Relaxed structures from a DFT study of the etch step (*O)SiF3 + ClF3(g) → *OClF2 + SiF4(g) (ClF3 breaking the last Si-O back bond; once the site has reacted with 1 HF) on α-quartz SiO2(0001) with 9.7 geminal silanols per nm²

They can include metastable forms, forms that only their symmetry keeps from distorting, and reference structures, such as a clean host or a free molecule. Many lattices were held, and may come from another functional. Learned potentials proposed many of the starting structures, and made any amorphous part.

A slab (1 Cl, 6 F, 27 H, 82 O and 35 Si atoms), relaxed in r2SCAN+rVV10 with the first 56 atoms held:
151
Lattice="12.8783 0 0 -6.4392 11.153 0 0 0 27.5" pbc="T T F"
O 4.898 0.035 6
H 0.004 0.703 6.009
O 0.299 1.628 6
H 8.283 2.296 6.009
O 8.578 3.221 6
H 3.683 3.89 6.009
O 3.978 4.815 6
H -0.916 5.483 6.009
O -0.621 6.408 6
H 7.363 7.076 6.009
O 7.658 8.001 6
H 2.764 8.669 6.009
O 3.058 9.595 6
H -1.836 10.263 6.009
H 6.634 0.006 6.192
H 2.035 1.599 6.192
H 10.314 3.192 6.192
H 5.714 4.786 6.192
H 1.115 6.379 6.192
H -3.484 7.972 6.192
H 4.794 9.565 6.192
O 7.541 0.274 6.441
O 2.942 1.867 6.441
O -1.658 3.46 6.441
O 6.621 5.053 6.441
O 2.022 6.647 6.441
O -2.578 8.24 6.441
O 5.701 9.833 6.441
Si 4.106 0.968 7.098
Si -0.493 2.562 7.098
Si 7.786 4.155 7.098
Si 3.187 5.748 7.098
Si -1.413 7.341 7.098
Si 6.866 8.935 7.098
Si 2.267 10.528 7.098
O 9.677 0.513 7.697
O 5.077 2.107 7.697
O 0.478 3.7 7.697
O 8.757 5.293 7.697
O 4.157 6.887 7.697
O -0.442 8.48 7.697
O -5.042 10.073 7.697
O -0.869 1.538 8.291
O 7.41 3.131 8.291
O 2.81 4.724 8.291
O -1.789 6.317 8.291
O 6.49 7.911 8.291
O 1.891 9.504 8.291
O -2.709 11.097 8.291
Si 10.744 0.739 8.89
Si 6.144 2.333 8.89
Si 1.545 3.926 8.89
Si -3.054 5.519 8.89
Si 5.225 7.113 8.89
Si 0.625 8.706 8.89
Si -3.974 10.299 8.89
O 6.643 0.913 9.467
O 2.053 2.53 9.531
O 10.312 4.103 9.475
O 5.697 5.691 9.484
O 1.084 7.295 9.521
O -3.482 8.881 9.468
O 4.799 10.473 9.473
O 10.039 1.571 10.079
O 5.476 3.158 10.107
O 0.835 4.764 10.076
O 9.138 6.378 10.096
O 4.495 7.933 10.067
O -0.074 9.546 10.083
O -4.632 11.142 10.101
Si 1.757 1.474 10.727
Si 9.997 3.067 10.674
Si 5.413 4.659 10.694
Si 0.803 6.241 10.716
Si -3.761 7.882 10.707
Si 4.439 9.429 10.655
Si -0.11 11.042 10.674
O 2.953 9.694 11.227
O 4.866 0.152 11.305
O 0.271 1.695 11.321
O 8.531 3.318 11.297
O 3.946 4.834 11.343
O -0.638 6.441 11.421
O 7.703 8.217 11.411
O -1.772 3.277 11.826
O 6.538 4.924 11.826
O -2.603 8.104 11.813
O 7.411 0.109 11.852
O 2.85 1.674 11.921
O 1.938 6.433 11.852
O 5.492 9.589 11.854
Si 7.848 4.223 12.449
Si 2.321 10.589 12.416
Si 4.204 1.006 12.499
Si -0.458 2.59 12.451
Si 3.232 5.719 12.492
Si -1.346 7.398 12.517
Si 6.858 9.044 12.52
O 9.807 0.555 12.902
O 0.574 3.728 12.944
O 8.918 5.316 12.98
O 4.274 6.816 13.024
O 5.201 2.117 13.108
O -0.272 8.475 13.058
O -5.178 10.305 13.082
O -0.863 1.703 13.736
O 7.443 3.344 13.73
O 1.996 9.665 13.703
O -2.537 11.066 13.706
O 2.797 4.808 13.763
O -1.848 6.598 13.836
O 6.471 8.066 13.752
H -5.645 10.764 13.794
Si 10.731 0.836 14.211
Si 1.477 4.02 14.248
Si 6.251 2.424 14.329
Si -3.032 5.582 14.276
Si 5.22 7.203 14.276
Si 0.768 8.783 14.259
O 7.071 1.138 14.875
O -2.204 4.333 14.897
O 1.493 7.501 14.925
O 4.944 10.69 14.883
O 1.929 2.624 14.955
O 5.831 5.87 14.992
H 6.717 0.265 15.139
H 10.269 3.454 15.093
H 1.049 6.654 15.145
H 4.521 9.829 15.074
Cl 3.159 0.457 15.174
H 8.895 1.591 15.23
O 9.856 1.781 15.225
H 6.777 5.931 15.211
H -0.342 4.766 15.266
O 0.619 4.956 15.281
H 3.356 7.864 15.297
O 4.306 8.094 15.299
H 5.361 4.118 15.441
O 8.816 6.234 15.374
O 0.006 9.714 15.372
O 5.484 3.157 15.54
H -0.95 9.619 15.455
H 1.831 2.476 15.907
F -2.706 10.237 15.881
F -5.427 9.634 16.045
H 9.16 6.393 16.259
F 2.453 0.821 16.831
F 6.566 7.701 17.438
Si 7.569 8.9 17.413
F -3.868 8.294 17.566
F -5.603 9.861 18.6

A slab (1 Cl, 6 F, 27 H, 82 O and 35 Si atoms), relaxed in r2SCAN+rVV10 with the first 56 atoms held:
151
Lattice="12.8783 0 0 -6.4392 11.153 0 0 0 27.5" pbc="T T F"
O 4.898 0.035 6
H 0.004 0.703 6.009
O 0.299 1.628 6
H 8.283 2.296 6.009
O 8.578 3.221 6
H 3.683 3.89 6.009
O 3.978 4.815 6
H -0.916 5.483 6.009
O -0.621 6.408 6
H 7.363 7.076 6.009
O 7.658 8.001 6
H 2.764 8.669 6.009
O 3.058 9.595 6
H -1.836 10.263 6.009
H 6.634 0.006 6.192
H 2.035 1.599 6.192
H 10.314 3.192 6.192
H 5.714 4.786 6.192
H 1.115 6.379 6.192
H -3.484 7.972 6.192
H 4.794 9.565 6.192
O 7.541 0.274 6.441
O 2.942 1.867 6.441
O -1.658 3.46 6.441
O 6.621 5.053 6.441
O 2.022 6.647 6.441
O -2.578 8.24 6.441
O 5.701 9.833 6.441
Si 4.106 0.968 7.098
Si -0.493 2.562 7.098
Si 7.786 4.155 7.098
Si 3.187 5.748 7.098
Si -1.413 7.341 7.098
Si 6.866 8.935 7.098
Si 2.267 10.528 7.098
O 9.677 0.513 7.697
O 5.077 2.107 7.697
O 0.478 3.7 7.697
O 8.757 5.293 7.697
O 4.157 6.887 7.697
O -0.442 8.48 7.697
O -5.042 10.073 7.697
O -0.869 1.538 8.291
O 7.41 3.131 8.291
O 2.81 4.724 8.291
O -1.789 6.317 8.291
O 6.49 7.911 8.291
O 1.891 9.504 8.291
O -2.709 11.097 8.291
Si 10.744 0.739 8.89
Si 6.144 2.333 8.89
Si 1.545 3.926 8.89
Si -3.054 5.519 8.89
Si 5.225 7.113 8.89
Si 0.625 8.706 8.89
Si -3.974 10.299 8.89
O 6.65 0.914 9.46
O 2.052 2.53 9.534
O 10.303 4.101 9.475
O 5.69 5.691 9.485
O 1.092 7.296 9.518
O -3.479 8.881 9.462
O 4.797 10.479 9.496
O 10.033 1.571 10.075
O 5.472 3.16 10.103
O 0.836 4.764 10.075
O 9.143 6.379 10.095
O 4.496 7.934 10.067
O -0.069 9.548 10.085
O -4.632 11.142 10.104
Si 1.757 1.474 10.73
Si 9.987 3.065 10.673
Si 5.413 4.659 10.698
Si 0.808 6.242 10.713
Si -3.748 7.882 10.701
Si 4.438 9.424 10.67
Si -0.096 11.047 10.671
O 4.879 0.163 11.298
O 0.277 1.7 11.339
O 8.523 3.306 11.304
O 2.958 9.679 11.26
O 3.951 4.836 11.361
O -0.638 6.451 11.405
O 7.712 8.203 11.404
O 7.432 0.121 11.841
O -1.777 3.279 11.82
O 6.545 4.934 11.82
O -2.595 8.121 11.807
O 2.848 1.67 11.928
O 1.937 6.43 11.854
O 5.496 9.56 11.873
Si 7.862 4.245 12.444
Si 2.33 10.6 12.434
Si 4.236 1.054 12.476
Si -0.458 2.614 12.451
Si 3.226 5.717 12.506
Si -1.333 7.411 12.505
Si 6.862 9.003 12.522
O 9.84 0.552 12.904
O 0.557 3.767 12.94
O 8.948 5.34 12.926
O 5.252 2.195 13
O -0.251 8.486 13.037
O 4.256 6.821 13.052
O -5.177 10.252 13.122
O 4.033 0.013 13.747
O 6.507 7.986 13.741
O 1.977 9.709 13.738
O -0.854 1.749 13.754
O 7.453 3.406 13.755
O 2.786 4.807 13.776
O -1.84 6.62 13.823
H -5.709 10.747 13.764
Si 10.754 0.853 14.22
Si 6.256 2.442 14.277
Si 1.45 4.045 14.26
Si -3.08 5.672 14.273
Si 5.215 7.193 14.297
Si 0.75 8.809 14.27
O 7.068 1.134 14.783
O 1.488 7.537 14.944
O 5.024 10.714 14.859
O 1.942 2.678 14.995
O -2.344 4.426 14.989
O 5.75 5.848 15.044
H 6.669 0.295 15.088
Cl 3.003 0.354 15.089
H 10.148 3.536 15.138
H 8.433 7.273 15.056
H 4.601 9.862 15.086
H 8.89 1.561 15.212
O 9.848 1.762 15.233
H 1.041 6.693 15.168
H -0.381 4.831 15.273
O 0.583 4.991 15.274
H 6.683 5.84 15.31
O 8.804 6.423 15.33
H 3.39 7.934 15.323
O 4.343 8.143 15.303
H 5.219 4.027 15.432
H -1.011 9.565 15.449
O -0.063 9.721 15.364
O 5.437 3.084 15.505
F -3.119 9.982 15.599
H 1.471 2.328 15.764
F 7.208 8.976 16.303
F 1.906 0.47 16.559
Si 6.981 9.401 17.798
F 6.121 10.695 17.904
F 6.201 8.236 18.492
F -4.52 9.561 18.513

A slab (1 Cl, 6 F, 27 H, 82 O and 35 Si atoms), relaxed in r2SCAN+rVV10 with the first 56 atoms held:
151
Lattice="12.8783 0 0 -6.4392 11.153 0 0 0 27.5" pbc="T T F"
O 4.898 0.035 6
H 0.004 0.703 6.009
O 0.299 1.628 6
H 8.283 2.296 6.009
O 8.578 3.221 6
H 3.683 3.89 6.009
O 3.978 4.815 6
H -0.916 5.483 6.009
O -0.621 6.408 6
H 7.363 7.076 6.009
O 7.658 8.001 6
H 2.764 8.669 6.009
O 3.058 9.595 6
H -1.836 10.263 6.009
H 6.634 0.006 6.192
H 2.035 1.599 6.192
H 10.314 3.192 6.192
H 5.714 4.786 6.192
H 1.115 6.379 6.192
H -3.484 7.972 6.192
H 4.794 9.565 6.192
O 7.541 0.274 6.441
O 2.942 1.867 6.441
O -1.658 3.46 6.441
O 6.621 5.053 6.441
O 2.022 6.647 6.441
O -2.578 8.24 6.441
O 5.701 9.833 6.441
Si 4.106 0.968 7.098
Si -0.493 2.562 7.098
Si 7.786 4.155 7.098
Si 3.187 5.748 7.098
Si -1.413 7.341 7.098
Si 6.866 8.935 7.098
Si 2.267 10.528 7.098
O 9.677 0.513 7.697
O 5.077 2.107 7.697
O 0.478 3.7 7.697
O 8.757 5.293 7.697
O 4.157 6.887 7.697
O -0.442 8.48 7.697
O -5.042 10.073 7.697
O -0.869 1.538 8.291
O 7.41 3.131 8.291
O 2.81 4.724 8.291
O -1.789 6.317 8.291
O 6.49 7.911 8.291
O 1.891 9.504 8.291
O -2.709 11.097 8.291
Si 10.744 0.739 8.89
Si 6.144 2.333 8.89
Si 1.545 3.926 8.89
Si -3.054 5.519 8.89
Si 5.225 7.113 8.89
Si 0.625 8.706 8.89
Si -3.974 10.299 8.89
O 6.63 0.915 9.486
O 2.051 2.521 9.508
O 10.291 4.104 9.501
O 5.714 5.7 9.492
O 1.084 7.287 9.499
O -3.479 8.887 9.476
O 4.797 10.47 9.467
O 10.052 1.57 10.089
O 5.472 3.168 10.097
O 0.856 4.763 10.092
O 9.14 6.38 10.093
O 4.496 7.934 10.068
O -0.064 9.541 10.09
O -4.662 11.136 10.084
Si 1.73 1.469 10.697
Si 10.001 3.061 10.703
Si 5.433 4.663 10.698
Si 0.818 6.252 10.712
Si -3.753 7.879 10.71
Si 4.446 9.431 10.654
Si -0.123 11.033 10.685
O 2.962 9.699 11.234
O 4.84 0.103 11.305
O 0.252 1.709 11.294
O 8.541 3.269 11.361
O 3.971 4.86 11.355
O -0.615 6.453 11.428
O 7.705 8.192 11.415
O -1.755 3.281 11.847
O 6.562 4.902 11.834
O 1.972 6.485 11.824
O -2.595 8.107 11.813
O 5.509 9.604 11.844
O 7.4 0.103 11.87
O 2.815 1.651 11.893
Si 2.318 10.58 12.424
Si 4.159 0.987 12.467
Si -0.437 2.594 12.458
Si 7.862 4.211 12.491
Si 3.272 5.794 12.475
Si -1.34 7.4 12.528
Si 6.875 9.051 12.508
O 9.8 0.551 12.925
O 5.198 2.126 12.958
O 0.63 3.685 12.978
O 8.948 5.275 13.01
O 4.335 6.877 12.998
O -0.267 8.493 13.05
O -5.129 10.323 13.007
H -5.638 10.889 13.606
O -0.811 1.654 13.722
O 1.982 9.664 13.712
O 3.89 0.071 13.774
O 7.394 3.339 13.779
O 2.818 4.928 13.768
O -1.833 6.593 13.831
O 6.498 8.138 13.784
Si 10.77 0.802 14.208
Si 6.11 2.485 14.244
Si 1.536 4.081 14.257
Si -2.996 5.569 14.318
Si 5.271 7.223 14.285
Si 0.731 8.806 14.281
O -2.076 4.315 14.818
O 4.994 10.658 14.866
H 6.437 0.263 14.97
O 6.795 1.187 14.974
O 2.259 2.821 15.004
O 6.02 5.96 14.961
O 1.434 7.558 15.025
H 8.958 1.715 15.118
H 4.572 9.809 15.111
Si -3.15 10.688 15.138
O 9.917 1.742 15.249
H 10.397 3.491 15.155
H -0.351 4.791 15.198
H 5.588 5.122 15.21
H 1.002 6.691 15.196
F -3.222 9.132 15.185
H 4.252 3.176 15.29
O 5.209 3.354 15.289
O 0.613 4.978 15.258
H 3.382 7.854 15.307
O 4.332 8.071 15.325
O -0.143 9.752 15.293
H 1.725 2.134 15.42
H 8.007 6.187 15.369
F 1.85 0.12 15.463
O 8.964 6.124 15.513
H 0.119 9.84 16.228
F 4.167 0.068 16.333
F 7.714 2.993 17.109
Cl 7.377 1.329 17.363
F 0.627 10.732 17.669
F 7.859 1.459 18.902

A slab (1 Cl, 6 F, 27 H, 82 O and 35 Si atoms), relaxed in r2SCAN+rVV10 with the first 56 atoms held:
151
Lattice="12.8783 0 0 -6.4392 11.153 0 0 0 27.5" pbc="T T F"
O 4.898 0.035 6
H 0.004 0.703 6.009
O 0.299 1.628 6
H 8.283 2.296 6.009
O 8.578 3.221 6
H 3.683 3.89 6.009
O 3.978 4.815 6
H -0.916 5.483 6.009
O -0.621 6.408 6
H 7.363 7.076 6.009
O 7.658 8.001 6
H 2.764 8.669 6.009
O 3.058 9.595 6
H -1.836 10.263 6.009
H 6.634 0.006 6.192
H 2.035 1.599 6.192
H 10.314 3.192 6.192
H 5.714 4.786 6.192
H 1.115 6.379 6.192
H -3.484 7.972 6.192
H 4.794 9.565 6.192
O 7.541 0.274 6.441
O 2.942 1.867 6.441
O -1.658 3.46 6.441
O 6.621 5.053 6.441
O 2.022 6.647 6.441
O -2.578 8.24 6.441
O 5.701 9.833 6.441
Si 4.106 0.968 7.098
Si -0.493 2.562 7.098
Si 7.786 4.155 7.098
Si 3.187 5.748 7.098
Si -1.413 7.341 7.098
Si 6.866 8.935 7.098
Si 2.267 10.528 7.098
O 9.677 0.513 7.697
O 5.077 2.107 7.697
O 0.478 3.7 7.697
O 8.757 5.293 7.697
O 4.157 6.887 7.697
O -0.442 8.48 7.697
O -5.042 10.073 7.697
O -0.869 1.538 8.291
O 7.41 3.131 8.291
O 2.81 4.724 8.291
O -1.789 6.317 8.291
O 6.49 7.911 8.291
O 1.891 9.504 8.291
O -2.709 11.097 8.291
Si 10.744 0.739 8.89
Si 6.144 2.333 8.89
Si 1.545 3.926 8.89
Si -3.054 5.519 8.89
Si 5.225 7.113 8.89
Si 0.625 8.706 8.89
Si -3.974 10.299 8.89
O 6.621 0.91 9.484
O 2.054 2.523 9.511
O 10.284 4.107 9.511
O 5.716 5.694 9.47
O 1.087 7.285 9.491
O -3.48 8.889 9.484
O 4.803 10.468 9.459
O 10.052 1.57 10.089
O 5.482 3.165 10.103
O 0.855 4.763 10.091
O 9.139 6.387 10.093
O 4.505 7.931 10.075
O -0.067 9.532 10.091
O -4.658 11.136 10.086
Si 4.447 9.434 10.648
Si 1.737 1.47 10.699
Si 9.998 3.058 10.711
Si 5.444 4.667 10.686
Si 0.829 6.253 10.708
Si -3.738 7.882 10.722
Si -0.133 11.026 10.683
O 2.962 9.704 11.216
O 4.827 0.083 11.297
O 0.257 1.695 11.296
O 3.982 4.861 11.338
O 8.54 3.259 11.375
O -0.589 6.461 11.446
O 7.741 8.223 11.462
O -1.749 3.276 11.847
O 6.581 4.932 11.804
O 1.988 6.488 11.812
O -2.565 8.097 11.81
O 5.514 9.614 11.836
O 7.389 0.087 11.866
O 2.823 1.646 11.895
Si 2.313 10.576 12.414
Si 4.14 0.931 12.484
Si -0.438 2.576 12.461
Si 7.851 4.214 12.491
Si 3.278 5.784 12.462
Si 6.861 9.061 12.528
Si -1.328 7.387 12.551
O 9.785 0.552 12.912
O 5.195 2.024 13.033
O 0.64 3.657 12.98
O 8.952 5.261 13.019
O 4.334 6.869 12.993
O -0.303 8.496 13.136
O -5.2 10.382 13.057
H -5.799 11.038 13.453
O -0.822 1.612 13.705
O 2.833 4.889 13.737
O 2.012 9.626 13.686
O -2.635 11.119 13.742
O 7.331 3.378 13.773
O -1.819 6.55 13.836
O 6.476 8.137 13.792
Si 10.744 0.788 14.207
Si 1.574 4.015 14.25
Si 6.181 2.369 14.273
Si -2.969 5.511 14.318
Si 5.258 7.206 14.286
Si 0.789 8.775 14.301
F -3.686 8.776 14.449
O -2.049 4.252 14.797
Si -3.45 10.282 14.818
O 4.955 10.62 14.834
O 7.052 1.175 14.913
O 2.288 2.717 14.929
O 6.028 5.93 14.93
O 1.496 7.463 14.931
H 4.26 3.103 15.134
H 10.411 3.425 15.121
H 1.053 6.614 15.143
H 4.518 9.794 15.111
H 6.737 0.293 15.213
H -0.291 4.7 15.239
H 8.944 1.592 15.252
O 9.911 1.731 15.251
O 0.674 4.884 15.298
H 5.582 5.139 15.263
H 3.365 7.785 15.316
O 5.203 3.099 15.395
H 8.066 6.184 15.375
O 4.316 8.007 15.353
O 0.151 9.753 15.441
O 9.006 6.025 15.548
F -4.66 11.011 15.507
H 2.076 2.482 15.845
H -0.699 9.568 15.861
F -2.445 10.14 16.061
Cl 4.443 1.626 17.521
F 5.898 0.733 17.576
F 2.885 2.469 17.55
F 3.845 0.65 18.66

A slab (1 Cl, 6 F, 27 H, 82 O and 35 Si atoms), relaxed in r2SCAN+rVV10 with the first 56 atoms held:
151
Lattice="12.8783 0 0 -6.4392 11.153 0 0 0 27.5" pbc="T T F"
O 4.898 0.035 6
H 0.004 0.703 6.009
O 0.299 1.628 6
H 8.283 2.296 6.009
O 8.578 3.221 6
H 3.683 3.89 6.009
O 3.978 4.815 6
H -0.916 5.483 6.009
O -0.621 6.408 6
H 7.363 7.076 6.009
O 7.658 8.001 6
H 2.764 8.669 6.009
O 3.058 9.595 6
H -1.836 10.263 6.009
H 6.634 0.006 6.192
H 2.035 1.599 6.192
H 10.314 3.192 6.192
H 5.714 4.786 6.192
H 1.115 6.379 6.192
H -3.484 7.972 6.192
H 4.794 9.565 6.192
O 7.541 0.274 6.441
O 2.942 1.867 6.441
O -1.658 3.46 6.441
O 6.621 5.053 6.441
O 2.022 6.647 6.441
O -2.578 8.24 6.441
O 5.701 9.833 6.441
Si 4.106 0.968 7.098
Si -0.493 2.562 7.098
Si 7.786 4.155 7.098
Si 3.187 5.748 7.098
Si -1.413 7.341 7.098
Si 6.866 8.935 7.098
Si 2.267 10.528 7.098
O 9.677 0.513 7.697
O 5.077 2.107 7.697
O 0.478 3.7 7.697
O 8.757 5.293 7.697
O 4.157 6.887 7.697
O -0.442 8.48 7.697
O -5.042 10.073 7.697
O -0.869 1.538 8.291
O 7.41 3.131 8.291
O 2.81 4.724 8.291
O -1.789 6.317 8.291
O 6.49 7.911 8.291
O 1.891 9.504 8.291
O -2.709 11.097 8.291
Si 10.744 0.739 8.89
Si 6.144 2.333 8.89
Si 1.545 3.926 8.89
Si -3.054 5.519 8.89
Si 5.225 7.113 8.89
Si 0.625 8.706 8.89
Si -3.974 10.299 8.89
O 6.626 0.911 9.479
O 2.051 2.524 9.515
O 10.304 4.105 9.493
O 5.708 5.694 9.477
O 1.086 7.291 9.508
O -3.481 8.888 9.481
O 4.798 10.47 9.467
O 10.042 1.568 10.081
O 5.476 3.164 10.102
O 0.856 4.766 10.092
O 9.144 6.384 10.096
O 4.496 7.93 10.07
O -0.07 9.538 10.088
O -4.652 11.138 10.089
Si 1.739 1.47 10.704
Si 9.99 3.06 10.686
Si 5.431 4.664 10.691
Si 0.829 6.252 10.721
Si -3.738 7.882 10.721
Si 4.438 9.43 10.651
Si -0.128 11.032 10.681
O 2.955 9.698 11.226
O 4.836 0.103 11.302
O 0.253 1.689 11.297
O 8.524 3.29 11.315
O 3.969 4.853 11.348
O 7.734 8.212 11.449
O -0.594 6.457 11.457
O -1.776 3.259 11.843
O 6.559 4.929 11.818
O 1.984 6.476 11.834
O -2.568 8.108 11.811
O 5.503 9.597 11.839
O 7.395 0.1 11.862
O 2.824 1.657 11.903
Si -0.462 2.567 12.449
Si 2.313 10.583 12.418
Si 4.16 0.966 12.483
Si 7.859 4.226 12.46
Si 3.272 5.764 12.486
Si 6.859 9.049 12.52
Si -1.331 7.396 12.554
O 9.799 0.552 12.908
O 5.21 2.06 13.032
O 0.6 3.663 12.967
O 8.954 5.29 12.97
O 4.332 6.832 13.038
O -5.205 10.373 13.033
O -0.29 8.494 13.129
H -5.816 11.005 13.445
O -0.82 1.621 13.716
O 7.414 3.35 13.737
O 2.805 4.853 13.745
O 1.997 9.659 13.703
O 3.822 0.013 13.751
O -1.845 6.581 13.846
O 6.484 8.125 13.785
Si 10.742 0.789 14.214
Si 1.493 4.069 14.243
Si 6.208 2.421 14.267
Si -3.007 5.539 14.297
Si 5.274 7.199 14.313
Si 0.783 8.789 14.309
F -3.647 8.907 14.671
O -2.087 4.276 14.774
O 4.963 10.631 14.847
O 7.022 1.2 14.941
Si -3.395 10.431 14.918
O 6.054 5.945 14.975
O 1.489 7.497 14.971
O 2.149 2.797 15.055
H 10.378 3.449 15.103
H 4.545 9.788 15.111
H 6.675 0.32 15.198
O 9.903 1.735 15.249
H 4.352 3.221 15.2
H -0.391 4.793 15.16
O 0.574 4.984 15.228
H 1.041 6.645 15.165
H 8.937 1.596 15.251
H 1.612 2.029 15.295
O 5.308 3.267 15.341
H 5.62 5.134 15.294
H 7.995 6.147 15.356
H 3.408 7.786 15.391
O 4.347 8.049 15.356
O 0.104 9.771 15.428
F 1.774 0.055 15.452
O 8.95 6.049 15.51
H -0.683 9.517 15.922
F -2.435 10.447 16.184
F 3.359 5.144 16.645
Cl 2.724 3.71 17.448
F 2.114 2.331 18.274
F 3.173 4.347 18.863

A slab (1 Cl, 6 F, 27 H, 82 O and 35 Si atoms), relaxed in r2SCAN+rVV10 with the first 56 atoms held:
151
Lattice="12.8783 0 0 -6.4392 11.153 0 0 0 27.5" pbc="T T F"
O 4.898 0.035 6
H 0.004 0.703 6.009
O 0.299 1.628 6
H 8.283 2.296 6.009
O 8.578 3.221 6
H 3.683 3.89 6.009
O 3.978 4.815 6
H -0.916 5.483 6.009
O -0.621 6.408 6
H 7.363 7.076 6.009
O 7.658 8.001 6
H 2.764 8.669 6.009
O 3.058 9.595 6
H -1.836 10.263 6.009
H 6.634 0.006 6.192
H 2.035 1.599 6.192
H 10.314 3.192 6.192
H 5.714 4.786 6.192
H 1.115 6.379 6.192
H -3.484 7.972 6.192
H 4.794 9.565 6.192
O 7.541 0.274 6.441
O 2.942 1.867 6.441
O -1.658 3.46 6.441
O 6.621 5.053 6.441
O 2.022 6.647 6.441
O -2.578 8.24 6.441
O 5.701 9.833 6.441
Si 4.106 0.968 7.098
Si -0.493 2.562 7.098
Si 7.786 4.155 7.098
Si 3.187 5.748 7.098
Si -1.413 7.341 7.098
Si 6.866 8.935 7.098
Si 2.267 10.528 7.098
O 9.677 0.513 7.697
O 5.077 2.107 7.697
O 0.478 3.7 7.697
O 8.757 5.293 7.697
O 4.157 6.887 7.697
O -0.442 8.48 7.697
O -5.042 10.073 7.697
O -0.869 1.538 8.291
O 7.41 3.131 8.291
O 2.81 4.724 8.291
O -1.789 6.317 8.291
O 6.49 7.911 8.291
O 1.891 9.504 8.291
O -2.709 11.097 8.291
Si 10.744 0.739 8.89
Si 6.144 2.333 8.89
Si 1.545 3.926 8.89
Si -3.054 5.519 8.89
Si 5.225 7.113 8.89
Si 0.625 8.706 8.89
Si -3.974 10.299 8.89
O 6.626 0.91 9.48
O 2.05 2.521 9.509
O 10.297 4.108 9.505
O 5.71 5.694 9.476
O 1.085 7.286 9.497
O -3.484 8.887 9.482
O 4.798 10.468 9.46
O 10.054 1.57 10.088
O 5.479 3.162 10.103
O 0.857 4.762 10.093
O 9.136 6.384 10.093
O 4.507 7.933 10.076
O -0.068 9.534 10.089
O -4.655 11.137 10.089
Si 1.739 1.472 10.701
Si 10.004 3.061 10.703
Si 5.437 4.664 10.689
Si 0.83 6.251 10.712
Si -3.74 7.88 10.72
Si 4.447 9.434 10.651
Si -0.132 11.029 10.68
O 2.965 9.699 11.231
O 4.829 0.093 11.291
O 0.26 1.693 11.307
O 8.54 3.271 11.348
O 3.974 4.851 11.342
O -0.591 6.453 11.448
O 7.74 8.219 11.464
O -1.751 3.271 11.848
O 6.571 4.924 11.812
O 1.987 6.485 11.817
O -2.565 8.097 11.804
O 5.521 9.622 11.833
O 7.389 0.09 11.864
O 2.828 1.655 11.893
Si 2.309 10.578 12.419
Si 4.144 0.937 12.483
Si -0.442 2.574 12.469
Si 7.856 4.212 12.477
Si 3.274 5.773 12.47
Si -1.33 7.385 12.548
Si 6.859 9.056 12.528
O 9.779 0.557 12.915
O 0.629 3.654 12.999
O 8.952 5.27 12.998
O 4.337 6.852 13
O 5.197 2.013 13.055
O -0.302 8.495 13.123
O -5.197 10.378 13.065
H -5.805 11.047 13.425
O -0.828 1.607 13.711
O 2.821 4.886 13.746
O 1.996 9.646 13.701
O -2.656 11.108 13.719
O 7.372 3.352 13.753
O -1.83 6.559 13.838
O 6.466 8.144 13.794
Si 10.733 0.789 14.214
Si 6.169 2.421 14.289
Si 1.557 4.029 14.27
Si -2.984 5.518 14.308
Si 5.26 7.198 14.292
Si 0.769 8.789 14.303
F -3.718 8.761 14.422
O -2.064 4.258 14.787
Si -3.502 10.275 14.772
O 4.936 10.62 14.846
O 6.982 1.225 15.009
O 2.273 2.763 15
O 6.034 5.94 14.951
O 1.474 7.488 14.955
H 10.397 3.433 15.114
H 1.033 6.632 15.147
H 4.506 9.782 15.101
H 6.67 0.316 15.206
H 4.284 3.162 15.242
H -0.322 4.736 15.216
H 5.619 5.086 15.182
H 8.933 1.605 15.262
O 9.901 1.736 15.256
O 5.245 3.302 15.32
O 0.642 4.921 15.287
H 3.363 7.788 15.313
O 4.311 8.015 15.344
H 8.032 6.152 15.362
O 0.094 9.77 15.423
O 8.979 6.026 15.532
F -4.703 11.011 15.479
H 1.862 2.372 15.788
H -0.78 9.584 15.792
F -2.509 10.138 16.032
F 3.94 1.619 17.347
F 1.644 1.901 17.552
Cl 2.862 0.864 18.28
F -2.314 11.089 18.915
